Computed values

1. Ru2Al3 (I4/mmm, no. 139): GGA-PBEsol (remark: not checked against measurements) specific Sharvin conductance, (001) plane 0.290 ×10¹⁵ S/m², specific Sharvin conductance, (100) plane 0.494 ×10¹⁵ S/m², specific Sharvin conductance, (110) plane 0.521 ×10¹⁵ S/m², specific Sharvin conductance, (101) plane 0.487 ×10¹⁵ S/m², specific Sharvin conductance, (111) plane 0.517 ×10¹⁵ S/m², mean ballistic G/A, averaged over all planes 0.449 ×10¹⁵ S/m²
2. HfBe2 (P6/mmm): RPBE (remark: not checked against measurements; the lattice has imaginary phonons at 295 K in one or more functionals) specific Sharvin conductance, (0001) plane 0.920 ×10¹⁵ S/m², specific Sharvin conductance, (10-10) plane 0.716 ×10¹⁵ S/m², specific Sharvin conductance, (11-20) plane 0.727 ×10¹⁵ S/m², specific Sharvin conductance, (10-11) plane 0.869 ×10¹⁵ S/m², mean ballistic G/A, averaged over all planes 0.812 ×10¹⁵ S/m²
3. Lu5Pt3 (P6_3/mcm, no. 193), DFT-r2SCAN optimised crystal structure: HSE specific Sharvin conductance, (0001) plane 0.532 ×10¹⁵ S/m², specific Sharvin conductance, (10-10) plane 0.353 ×10¹⁵ S/m², specific Sharvin conductance, (11-20) plane 0.357 ×10¹⁵ S/m², specific Sharvin conductance, (10-11) plane 0.470 ×10¹⁵ S/m²
4. NbPSe (Immm), r2SCAN structure, axes a < b < c: GGA-PBEsol specific Sharvin conductance, (001) plane 0.270 ×10¹⁵ S/m², specific Sharvin conductance, (100) plane 0.357 ×10¹⁵ S/m², specific Sharvin conductance, (010) plane 0.355 ×10¹⁵ S/m², specific Sharvin conductance, (110) plane 0.388 ×10¹⁵ S/m², specific Sharvin conductance, (101) plane 0.352 ×10¹⁵ S/m², specific Sharvin conductance, (011) plane 0.354 ×10¹⁵ S/m²
5. NaAg2 (Fd-3m, no. 227), DFT-r2SCAN optimised crystal structure: r2SCAN + spin-orbit coupling specific Sharvin conductance, (001) plane 0.554 ×10¹⁵ S/m², specific Sharvin conductance, (110) plane 0.545 ×10¹⁵ S/m², specific Sharvin conductance, (111) plane 0.529 ×10¹⁵ S/m²
6. HfNiAl (P-62m, no. 189), DFT-r2SCAN optimised crystal structure: LAK specific Sharvin conductance, (0001) plane 0.598 ×10¹⁵ S/m², specific Sharvin conductance, (10-10) plane 0.116 ×10¹⁵ S/m², specific Sharvin conductance, (11-20) plane 0.115 ×10¹⁵ S/m², specific Sharvin conductance, (10-11) plane 0.528 ×10¹⁵ S/m²
7. Ni2AuSn4 (R-3m, no. 166), DFT-r2SCAN optimised crystal structure: r²SCAN specific Sharvin conductance, (0001) plane 0.424 ×10¹⁵ S/m², specific Sharvin conductance, (10-10) plane 0.673 ×10¹⁵ S/m², specific Sharvin conductance, (11-20) plane 0.650 ×10¹⁵ S/m², specific Sharvin conductance, (10-11) plane 0.671 ×10¹⁵ S/m²
8. LuRh3B2 (P6/mmm, no. 191): LAK (remark: not checked against measurements) specific Sharvin conductance, (0001) plane 0.978 ×10¹⁵ S/m², specific Sharvin conductance, (10-10) plane 0.320 ×10¹⁵ S/m², specific Sharvin conductance, (11-20) plane 0.325 ×10¹⁵ S/m², specific Sharvin conductance, (10-11) plane 0.834 ×10¹⁵ S/m², mean ballistic G/A, averaged over all planes 0.596 ×10¹⁵ S/m²
9. NbIrSi (Pnma, no. 62), r2SCAN-relaxed structure, b < a < c: r²SCAN specific Sharvin conductance, (111) plane 0.171 ×10¹⁵ S/m²
10. CaPtSn (Pnma, no. 62), r2SCAN-relaxed structure, b < a < c: r2SCAN + spin-orbit coupling specific Sharvin conductance, (001) plane 0.336 ×10¹⁵ S/m², specific Sharvin conductance, (100) plane 0.255 ×10¹⁵ S/m², specific Sharvin conductance, (010) plane 0.412 ×10¹⁵ S/m², specific Sharvin conductance, (110) plane 0.378 ×10¹⁵ S/m², specific Sharvin conductance, (101) plane 0.319 ×10¹⁵ S/m², specific Sharvin conductance, (011) plane 0.412 ×10¹⁵ S/m²
11. BaIr2P2 (I4/mmm, no. 139), DFT-r2SCAN optimised crystal structure: LAK specific Sharvin conductance, (001) plane 0.459 ×10¹⁵ S/m², specific Sharvin conductance, (100) plane 0.510 ×10¹⁵ S/m², specific Sharvin conductance, (110) plane 0.502 ×10¹⁵ S/m², specific Sharvin conductance, (101) plane 0.510 ×10¹⁵ S/m², specific Sharvin conductance, (111) plane 0.504 ×10¹⁵ S/m²
12. BaPdAs2 (Cmcm, no. 63), r²SCAN meta-GGA geometry, axes labelled b, a, c from longest to shortest: LAK specific Sharvin conductance, (111) plane 0.383 ×10¹⁵ S/m²
13. Ga (Cmcm, no. 63), r²SCAN geometry, a < c < b setting: GGA-PBEsol (remark: the lattice has imaginary phonons at 295 K in one or more functionals) specific Sharvin conductance, (001) plane 1.26 ×10¹⁵ S/m², specific Sharvin conductance, (100) plane 0.978 ×10¹⁵ S/m², specific Sharvin conductance, (010) plane 1.02 ×10¹⁵ S/m², specific Sharvin conductance, (110) plane 0.992 ×10¹⁵ S/m², specific Sharvin conductance, (101) plane 1.15 ×10¹⁵ S/m², specific Sharvin conductance, (011) plane 1.20 ×10¹⁵ S/m²
14. LuSi (Cmcm, no. 63), r²SCAN meta-GGA geometry, axes labelled b, a, c from longest to shortest: HSE specific Sharvin conductance, (001) plane 0.765 ×10¹⁵ S/m², specific Sharvin conductance, (100) plane 0.228 ×10¹⁵ S/m², specific Sharvin conductance, (010) plane 0.301 ×10¹⁵ S/m², specific Sharvin conductance, (110) plane 0.244 ×10¹⁵ S/m², specific Sharvin conductance, (101) plane 0.589 ×10¹⁵ S/m², specific Sharvin conductance, (011) plane 0.722 ×10¹⁵ S/m²
15. TaCoSi (Pnma), r2SCAN structure, axes b < a < c: r²SCAN specific Sharvin conductance, (111) plane 0.150 ×10¹⁵ S/m²
16. TaNiB2 (Pnma), r2SCAN structure, axes b < a < c: r²SCAN specific Sharvin conductance, (111) plane 0.345 ×10¹⁵ S/m²
17. Zr2Ga3 (Fdd2, no. 43), r²SCAN meta-GGA geometry, axes labelled b, a, c from longest to shortest: LAK specific Sharvin conductance, (111) plane 0.436 ×10¹⁵ S/m²
18. Y3WB7 (Cmcm, no. 63), r²SCAN geometry, a < c < b setting: HSE specific Sharvin conductance, (111) plane 0.112 ×10¹⁵ S/m²
19. Au2PbP2 (Cmcm, no. 63), r²SCAN geometry, a < c < b setting: LAK specific Sharvin conductance, (001) plane 0.441 ×10¹⁵ S/m², specific Sharvin conductance, (100) plane 0.519 ×10¹⁵ S/m², specific Sharvin conductance, (010) plane 0.386 ×10¹⁵ S/m², specific Sharvin conductance, (110) plane 0.521 ×10¹⁵ S/m², specific Sharvin conductance, (101) plane 0.522 ×10¹⁵ S/m², specific Sharvin conductance, (011) plane 0.445 ×10¹⁵ S/m²
20. SrZn2Ge2 (I4/mmm), r2SCAN structure: r2SCAN + spin-orbit coupling specific Sharvin conductance, (001) plane 0.203 ×10¹⁵ S/m², specific Sharvin conductance, (100) plane 0.265 ×10¹⁵ S/m², specific Sharvin conductance, (110) plane 0.257 ×10¹⁵ S/m², specific Sharvin conductance, (101) plane 0.260 ×10¹⁵ S/m², specific Sharvin conductance, (111) plane 0.254 ×10¹⁵ S/m²
21. ZrIr (Cmcm, no. 63): TASK (remark: not checked against measurements) specific Sharvin conductance, (111) plane 0.554 ×10¹⁵ S/m², mean ballistic G/A, averaged over all planes 0.437 ×10¹⁵ S/m²
22. Pb (Fm-3m), r2SCAN structure: LAK specific Sharvin conductance, (001) plane 0.950 ×10¹⁵ S/m², specific Sharvin conductance, (110) plane 0.860 ×10¹⁵ S/m², specific Sharvin conductance, (111) plane 0.907 ×10¹⁵ S/m²
23. HfPdGa (P-62c, no. 190), DFT-r2SCAN optimised crystal structure: LAK specific Sharvin conductance, (0001) plane 0.308 ×10¹⁵ S/m², specific Sharvin conductance, (10-10) plane 0.0987 ×10¹⁵ S/m², specific Sharvin conductance, (11-20) plane 0.102 ×10¹⁵ S/m², specific Sharvin conductance, (10-11) plane 0.220 ×10¹⁵ S/m²
24. NaSi6 (Cmcm), r2SCAN structure, axes a < b < c: r²SCAN specific Sharvin conductance, (111) plane 0.424 ×10¹⁵ S/m²